Compound, Symmetry, Functional, N(E) within ~0.4 eV of E_F [states/eV per atom]
Ge3C4, Cm, DFT-LDA, 0.169